Simulation summary

When SiH3N(CH3)2* on acac-precovered CoSi(100) (mixed Co–Si termination, 2.6 acac ligands/nm²) (1.56 nm² cell, acac: acetylacetonate) is calculated with RPBE//rev-vdW-DF2 (remark: the same calculation in rev-vdW-DF2 missed its lab check on clean surfaces; it may split as it lands; an adsorbed state may be short-lived; the clean surface's cell may differ in width; it binds differently on the clean surface), the change in adsorption energy relative to the clean surface (positive = weaker binding) is 0.99 eV.
We ran rev-vdW-DF2 on atomic O adsorbed on Ru(10-15) precovered with 1.2 dmbd per nm² (1.69 nm² cell, dmbd: 2,3-dimethylbutadiene) (remark: this method missed its lab check on clean surfaces; the clean surface's cell may differ in width) and found that its change in adsorption energy relative to the clean surface (positive = weaker binding) is -0.09 eV.
When Al(N(CH3)2)3 adsorbed on Al-terminated θ-CuAl2(001) precovered with 8.2 Cl per nm² (surface cell area 1.83 nm²) is calculated with optB88-vdW//rev-vdW-DF2 (remark: the same calculation in rev-vdW-DF2 missed its lab check on clean surfaces; the surface itself rearranges; it binds differently on the clean surface), the change in adsorption energy relative to the clean surface (positive = weaker binding) is 1.84 eV.
We ran optB88-vdW//rev-vdW-DF2 on OH adsorbed on the (111) surface of iridium precovered with 1.9 hfac per nm² (1.61 nm² cell, hfac: hexafluoroacetylacetonate) (remark: the same calculation in rev-vdW-DF2 missed its lab check on clean surfaces; the layer rearranges into a higher form than its reference, and a lower one may exist; the clean surface's cell may differ in width) and found that its change in adsorption energy relative to the clean surface (positive = weaker binding) is -0.07 eV.
When CH2 adsorbed on Si-terminated PtSi(011) (axes b < a < c) precovered with 3.8 CH3 per nm² (surface cell area 1.58 nm²) is calculated with optB88-vdW//rev-vdW-DF2 (remark: the same calculation in rev-vdW-DF2 missed its lab check on clean surfaces; an adsorbed state may be short-lived), the change in adsorption energy relative to the clean surface (positive = weaker binding) is -0.04 eV.
We ran RPBE//rev-vdW-DF2 on SiHI2 adsorbed on Si-terminated TaSi2(10-12) precovered with 6.5 I per nm² (1.53 nm² cell) (remark: the same calculation in rev-vdW-DF2 missed its lab check on clean surfaces; the surface itself rearranges; the layer rearranges into a higher form than its reference, and a lower one may exist; an adsorbed state may be short-lived; the search may have missed a lower arrangement of the layer) and found that its change in adsorption energy relative to the clean surface (positive = weaker binding) is 2.09 eV.
We ran r²SCAN+rVV10//rev-vdW-DF2 on the SiH2Cl2 adsorbate on the NiSi(111) slab with mixed Ni–Si termination and a pre-existing Ni adlayer of 7.8 atoms/nm² (surface cell area 1.16 nm²) (remark: the same calculation in rev-vdW-DF2 missed its lab check on clean surfaces; a pose with a barely broken bond is lower; an adsorbed state may be short-lived; it may split as it lands; it binds differently on the clean surface) and found that its change in adsorption energy relative to the clean surface (positive = weaker binding) is -1.80 eV.
We ran optB88-vdW//rev-vdW-DF2 on HBr adsorbed on the Mo(321) surface precovered with 6.3 × 10^14 Br atoms/cm² (surface cell area 1.11 nm²) (remark: the same calculation in rev-vdW-DF2 missed its lab check on clean surfaces; it binds differently on the clean surface) and found that its change in adsorption energy relative to the clean surface (positive = weaker binding) is 0.35 eV.